Simulation summary

We ran r2SCAN+rVV10 on InSb4Te7 (space group P-3m1, no. 164) and found that its imaginary part of the dielectric constant due to interband transitions at 3 eV is 17 and its imaginary part of the dielectric constant due to interband transitions at 5 eV is 2.7. When SrLuIO6 (space group P-31c, no. 163) is calculated with r2SCAN meta-GGA, the electric field gradient V_zz at Sr is -0.92 ×10²¹ V/m², the quadrupole asymmetry parameter for strontium is 0.00, the Sr quadrupolar coupling constant C_Q (absolute value) is 6.81 MHz, the highest NQR transition frequency for Sr is 1.13 MHz, the electric field gradient V_zz at Lu is 23.4 ×10²¹ V/m² and the quadrupole asymmetry parameter for lutetium is 0.00. When HfMo2Ga2 (space group P4/mbm, no. 127) is calculated with r2SCAN meta-GGA, the real relative permittivity (n² − k²) at 633 nm is 12 and the imaginary part of the dielectric function at 633 nm is 18. We ran r2SCAN meta-GGA on Gd5Sn4 (space group Pnma, no. 62) and found that its shortest Sn–Sn distance is 2.92 Å and its Gd–Sn nearest-neighbor distance is 3.08 Å. When Th4UO10 (space group R-3m, no. 166) is calculated with r2SCAN+U, the avg. Bader vol. (Th) is 17.1 Å^3, the avg. Bader vol. (U) is 16.4 Å^3 and the avg. Bader vol. (O) is 13.2 Å^3. We ran r2SCAN+rVV10 on NaSr2InCl6 (space group R3, no. 146) and found that its heat of formation is -2.31 eV per atom. We ran r2SCAN meta-GGA on Ti2CoNiIr2Ga2 (space group P-4m2) and found that its mean net atomic charge of Ti from Bader analysis is 1.50 e, its mean net atomic charge of Co from Bader analysis is -0.16 e, its mean net atomic charge of Ni from Bader analysis is -0.31 e, its mean net atomic charge of Ir from Bader analysis is -1.66 e and its mean net atomic charge of Ga from Bader analysis is 0.40 e. We ran r2SCAN+U on SmCrTeO6 (space group P-31c, no. 163) and found that its occupation n_5p per Te atom is 1.2, its centroid of the occupied Te 5p PDOS (E_VBM = 0) is -6.09 eV, its occupation n_2p per O atom is 5.0 and its centroid of the occupied O 2p PDOS (E_VBM = 0) is -3.19 eV. When the 119Sn Mössbauer spectrum of Sr2AgGa4Sn3 (space group P-4m2) is calculated with r2SCAN meta-GGA, the ⟨δ⟩ relative to CaSnO3 or SnO2 is 2.01 mm/s. When W5NiIr4 (space group P4/mmm, no. 123) is calculated with r2SCAN meta-GGA, the heat of formation is -0.20 eV per atom. We ran r2SCAN meta-GGA on Ba3CuGa4 (space group Pmmn, no. 59) and found that its avg. Im ε_inter for λ from 800 to 2500 nm is 25. We ran r2SCAN+rVV10 on CsNaTcBr6 (space group P-31c, no. 163) and found that its total magnetic moment per atom is 0.00 μ_B/atom.